DFT results

Task: estimate the SevenNet-0 (machine-learned potential) result for neutral S<sub>i</sub> in monoclinic SnGe<sub>3</sub>S<sub>2</sub>Se<sub>2</sub> in Pm, monoclinic (pure-element reservoirs, 32-atom supercell) (remark: doubtful: it includes the strain energy of another functional's geometry).
Answer: formation energy 0.80 eV

Q: What does LDA give for neutral Cu<sub>i</sub> in tetragonal copper in I4/mmm, tetragonal (-0.8% biaxial (001) strain, 27-atom supercell, elemental reference states) (remark: doubtful: it includes the strain energy of another functional's geometry)?
A: The formation energy is 3.05 eV.

Q: What does PBE give for a neutral H interstitial in Si3Ge2Sn in P3m1 (24-atom cell, from the pure elements) (remark: doubtful: it includes the strain energy of another functional's geometry)?
A: The formation energy is 1.38 eV.

Q: What does PBE+D3(BJ) give for neutral Se<sub>Sb</sub> (site 3 of 3) in monoclinic BiSb<sub>3</sub>Se<sub>2</sub>Te<sub>4</sub> in Cm, monoclinic (pure-element reservoirs, 30-atom supercell)?
A: The formation energy is 1.22 eV.

Q: What does PET-OMAD-S (machine-learned potential) give for neutral C<sub>i</sub> in monoclinic Hf<sub>2</sub>CN in C2/m, monoclinic (pure-element reservoirs, 32-atom supercell)?
A: The formation energy is 4.87 eV.

Q: What does WC give for neutral V<sub>O</sub> (site 1 of 2) in tetragonal niobium(IV) oxide in I4<sub>1</sub>/a, tetragonal (in the niobium-rich limit, using a cell of 24 atoms) (remark: doubtful: it includes the strain energy of another functional's geometry)?
A: The formation energy is 1.93 eV.

Task: estimate the PBE result for neutral Al<sub>Ga</sub> in trigonal indium gallium aluminum nitride In<sub>2</sub>GaAlN<sub>4</sub> in P3m1, trigonal (pure-element reservoirs, 32-atom supercell).
Answer: formation energy -1.72 eV

Q: What does r2SCAN give for neutral V<sub>Mg</sub> in rhombohedral lithium magnesium hydride LiMgH<sub>3</sub> in R3c, rhombohedral (pure-element reservoirs, 70-atom supercell) (remark: doubtful: it includes the strain energy of another functional's geometry)?
A: The formation energy is 6.77 eV.

Q: What does PBE give for a neutral Al-on-Sc antisite (site 1 of 2) in Sc3Al2N5 in C2/m (30-atom cell, from the pure elements) (remark: doubtful: it includes the strain energy of another functional's geometry)?
A: The formation energy is 1.52 eV.

Task: estimate the PBE+D4 result for neutral H<sub>i</sub> in rhombohedral ordered CdS<sub>0.5</sub>Te<sub>0.5</sub> in R3m, rhombohedral (pure-element reservoirs, 28-atom supercell).
Answer: formation energy 1.23 eV

Q: What does LDA give for neutral Ga<sub>In</sub> (site 1 of 2) in trigonal indium gallium nitride InGa<sub>2</sub>N<sub>3</sub> in P3m1, trigonal (pure-element reservoirs, 36-atom supercell) (remark: doubtful: it includes the strain energy of another functional's geometry)?
A: The formation energy is -1.33 eV.

Q: What does PET-OMat-S (machine-learned potential) give for a neutral W-on-S antisite in a sheet of WS2 (36-atom cell, S-rich)?
A: The formation energy is 8.66 eV.

Task: estimate the LDA result for neutral V<sub>N</sub> (site 3 of 4) in monoclinic AlB<sub>3</sub>N<sub>4</sub> in Pm, monoclinic (pure-element reservoirs, 32-atom supercell) (remark: doubtful: it includes the strain energy of another functional's geometry).
Answer: formation energy 5.26 eV

Task: estimate the LDA result for neutral V<sub>H</sub> in cubic titanium(II) hydride (in the hydrogen-rich limit, using a cell of 48 atoms) (remark: doubtful: it includes the strain energy of another functional's geometry).
Answer: formation energy 1.27 eV

Task: estimate the optB88-vdW result for neutral V<sub>N</sub> (site 8 of 8) in monoclinic ordered Ge<sub>0.5</sub>Si<sub>2.5</sub>N<sub>4</sub> in Pm, monoclinic (pure-element reservoirs, 28-atom supercell) (remark: doubtful: it includes the strain energy of another functional's geometry).
Answer: formation energy 5.72 eV

Task: estimate the PET-OMat-S (machine-learned potential) result for neutral Al<sub>Ga</sub> in trigonal ordered Ga<sub>0.5</sub>Al<sub>0.5</sub>N in P3m1, trigonal (-2% biaxial (0001) strain, 36-atom supercell, elemental reference states).
Answer: formation energy -2.01 eV

Q: What does optB86b-vdW give for neutral In<sub>i</sub> in monoclinic ordered InP<sub>0.8</sub>Sb<sub>0.2</sub> in Cm, monoclinic (pure-element reservoirs, 30-atom supercell) (remark: doubtful: it includes the strain energy of another functional's geometry)?
A: The formation energy is 1.95 eV.

Task: estimate the revPBE result for neutral Mg<sub>Na</sub> in monoclinic NaMgBO<sub>3</sub> in C2/c, monoclinic (pure-element reservoirs, 36-atom supercell) (remark: doubtful: it includes the strain energy of another functional's geometry).
Answer: formation energy 2.58 eV

Q: What does SevenNet-l3i5 (machine-learned potential) give for neutral Cu<sub>i</sub> in trigonal ordered MoS<sub>0.25</sub>Te<sub>1.75</sub> in P3m1, trigonal (pure-element reservoirs, 36-atom supercell) (remark: doubtful: it includes the strain energy of another functional's geometry)?
A: The formation energy is 0.69 eV.

Q: What does SCAN give for neutral V<sub>Mn</sub> in galaxite (manganese(II) aluminate) (pure-element reservoirs, 28-atom supercell) (remark: doubtful: it includes the strain energy of another functional's geometry)?
A: The formation energy is 5.43 eV.

Q: What does PBE give for neutral Cu<sub>i</sub> in trigonal NbWSe<sub>3</sub>Te in P3m1, trigonal (pure-element reservoirs, 24-atom supercell) (remark: doubtful: it includes the strain energy of another functional's geometry)?
A: The formation energy is 0.73 eV.

Q: What does r2SCAN give for neutral Co<sub>Si</sub> (next to 2 Co and 2 Ni) in orthorhombic cobalt nickel silicide Co<sub>3</sub>NiSi<sub>8</sub> in Cmmm, orthorhombic (pure-element reservoirs, 24-atom supercell) (remark: doubtful: it includes the strain energy of another functional's geometry)?
A: The formation energy is 1.29 eV.

Q: What does PBEsol give for neutral V<sub>Co</sub> in L12 TaCo<sub>3</sub> (in the cobalt-rich limit, using a cell of 32 atoms)?
A: The formation energy is 2.37 eV.

Task: estimate the SevenNet-l3i5 (machine-learned potential) result for neutral V<sub>As</sub> in trigonal ordered AlP<sub>0.5</sub>As<sub>0.5</sub> in P3m1, trigonal (pure-element reservoirs, 36-atom supercell).
Answer: formation energy 3.51 eV

Q: What does LAK give for neutral V<sub>Zr</sub> in orthorhombic ordered Hf<sub>0.5</sub>Zr<sub>0.5</sub>C in Pmmn, orthorhombic (pure-element reservoirs, 32-atom supercell) (remark: doubtful: it includes the strain energy of another functional's geometry)?
A: The formation energy is 8.96 eV.

Q: What does PBEsol give for neutral V<sub>O</sub> (site 3 of 3) in orthorhombic ordered Hf<sub>0.25</sub>Ti<sub>0.75</sub>O<sub>2</sub> in Cmmm, orthorhombic (pure-element reservoirs, 24-atom supercell)?
A: The formation energy is 4.83 eV.

Task: estimate the PET-OMat-S (machine-learned potential) result for neutral V<sub>N</sub> (site 2 of 6) in trigonal indium gallium aluminum nitride In<sub>3</sub>GaAl<sub>2</sub>N<sub>6</sub> in P3m1, trigonal (pure-element reservoirs, 36-atom supercell).
Answer: formation energy 3.03 eV

Task: estimate the PBEsol result for neutral V<sub>N</sub> (site 2 of 4) in alpha-trigermanium tetranitride (in the nitrogen-rich limit, using a cell of 28 atoms).
Answer: formation energy 2.83 eV

Q: What does PBE give for neutral V<sub>Pt</sub> in hexagonal strontium platinum silver arsenide Sr<sub>2</sub>PtAgAs<sub>2</sub> in P-6m2, hexagonal (pure-element reservoirs, 24-atom supercell) (remark: doubtful: it includes the strain energy of another functional's geometry)?
A: The formation energy is 0.92 eV.

Task: estimate the PBEsol result for neutral V<sub>S</sub> in zinc-blende ZnS in F-43m, cubic (in the zinc-rich limit, using a cell of 32 atoms).
Answer: formation energy 2.12 eV

Q: What does SevenNet-0 (machine-learned potential) give for neutral V<sub>Ga</sub> (site 3 of 6) in monoclinic Ga<sub>6</sub>P<sub>5</sub>As in Cm, monoclinic (pure-element reservoirs, 36-atom supercell)?
A: The formation energy is 1.58 eV.

Q: What does PET-OMat-S (machine-learned potential) give for a neutral Ni-on-Si antisite in CoNi3Si8 in Pm-3m (24-atom cell, from the pure elements)?
A: The formation energy is 0.23 eV.